formula; space group; system; theory; result
Sc3In3GaN7; No. 160; under biaxial strain of +1% in the (0001) plane; DFT-PBEsol; "E_strain 3.155 meV atom⁻¹; average of the two in-plane principal stresses (tension taken as positive) 4.324 GPa"
Sc6AlN7; No. 71; under biaxial strain of +0.8% in the (001) plane; PET-OMAD-S (machine-learned potential); "E_strain 2.009 meV atom⁻¹; average of the two in-plane principal stresses (tension taken as positive) 3.634 GPa"
CaIn2O4; No. 227; under biaxial strain of -3.6% in the (001) plane; r2SCAN+rVV10; "E_strain 13.46 meV atom⁻¹; average of the two in-plane principal stresses (tension taken as positive) -4.396 GPa"
rhombohedral Sb; -; under biaxial strain of -0.5% in the (11-20) plane; DFT-PBEsol; "E_strain 0.437 meV atom⁻¹; average of the two in-plane principal stresses (tension taken as positive) -0.438 GPa"
SiC; C2/m; -1.2% uniaxial strain along [100]; DFT-r2SCAN; "E_strain 2.091 meV atom⁻¹; uniaxial stress (+ tensile, − compressive) -5.188 GPa"
InBiO4; No. 65; under biaxial strain of +1.5% in the (001) plane; SevenNet-l3i5 (machine-learned potential); "E_strain 3.726 meV atom⁻¹; average of the two in-plane principal stresses (tension taken as positive) 2.804 GPa"
ordered In0.5Ga0.5S0.5Se0.5; No. 160; biaxially strained by -3% in the (0001) plane, cell otherwise fixed; r2SCAN+D3(BJ); "E_strain 18.15 meV atom⁻¹; average of the two in-plane principal stresses (tension taken as positive) -4.028 GPa"
ordered Sc0.25In0.25Al0.5N; No. 160; under biaxial strain of +1.5% in the (0001) plane; GAM; "E_strain 6.057 meV atom⁻¹; average of the two in-plane principal stresses (tension taken as positive) 6.572 GPa"
RbMoSeO6; No. 149; uniaxially strained by +1% along [11-20]; PET-OMat-S (machine-learned potential); "E_strain 0.328 meV atom⁻¹; uniaxial stress (+ tensile, − compressive) 0.726 GPa"
α-NaFeO2-type SrHfN2; -; biaxially strained by +2% in the (0001) plane, cell otherwise fixed; DFT-PBEsol; "E_strain 13.65 meV atom⁻¹; average of the two in-plane principal stresses (tension taken as positive) 7.711 GPa"
MnP-type WP; Pnma; -2% uniaxial strain along [100]; MACE-MPA-0 (machine-learned potential); "E_strain 5.027 meV atom⁻¹; uniaxial stress (+ tensile, − compressive) -5.467 GPa"
Zn2GeTe4; I-42m; -1.5% uniaxial strain along [100]; DFT-PBEsol; "E_strain 0.672 meV atom⁻¹; uniaxial stress (+ tensile, − compressive) -0.481 GPa"